First-principles data

Within DFT-PBEsol, an isolated C adatom on Ag(100) (remark: the same calculation in r2SCAN+rVV10 missed its lab check on barriers; the saddle lies beneath the surface) is found to have a hopping diffusion barrier in the easiest direction of 0.997 eV.

Within DFT-PBEsol, isolated Cu_ad on Pt(111) with a 1/4 ML O adlayer (remark: not checked against measurements; the added element's arrangement is assumed) is found to have a hopping diffusion barrier in the easiest direction of 0.252 eV.

Within r2SCAN+rVV10, a Rh adatom on N-covered Rh(111) (θ = 0.25 ML) (remark: not checked against measurements; the slab's magnetism may be an artefact; the added element's arrangement is assumed) is found to have a hopping diffusion barrier in the easiest direction of 0.776 eV.

an adsorbed Cu monomer on Al(111) stretched biaxially by 3% was studied in r2SCAN+rVV10 (remark: not checked against measurements), where its hopping diffusion barrier in the easiest direction equals 0.050 eV and its barrier for exchange with a surface atom equals 0.231 eV.

an isolated Pd adatom on Cu(110) was studied in RPBE (remark: the same calculation in r2SCAN+rVV10 missed its lab check on barriers), where its hopping diffusion barrier in the easiest direction equals 0.334 eV, its hopping diffusion barrier in the second easiest direction equals 1.334 eV and its barrier for exchange with a surface atom equals 0.360 eV.

a single Pb adatom on monolayer 1T-SnS2 was studied in DFT-PBEsol (remark: the same calculation in r2SCAN+rVV10 missed its lab check on barriers), where its hopping diffusion barrier in the easiest direction equals 0.319 eV.

an isolated Ni atom adsorbed on 1L-WS$_2$ at +1.5% biaxial strain was studied in DFT-PBEsol (remark: the same calculation in r2SCAN+rVV10 missed its lab check on barriers), where its hopping diffusion barrier in the easiest direction equals 0.929 eV.

Within r2SCAN+rVV10, a single Pt adatom on Co(0001) under 1.5% of biaxial compression (remark: not checked against measurements) is found to have a hopping diffusion barrier in the easiest direction of 0.077 eV.

Within r2SCAN+rVV10, an individual In adatom on the bare Ta-terminated (0001) face of θ-phase TaN (remark: this method missed its lab check on barriers; the program warned about an electronic state; the slab's magnetism may be an artefact) is found to have a hopping diffusion barrier in the easiest direction of 0.110 eV.

an isolated Ga adatom on Mo(110) was studied in RPBE (remark: the same calculation in r2SCAN+rVV10 missed its lab check on barriers), where its hopping diffusion barrier in the easiest direction equals 0.371 eV.